Compound	Space group	Case	Functional	VBM depth below vacuum [eV]
F3GeK	P21/m, No. 11	(010) face, 11.2 Å thick layer	SOGGA	5.99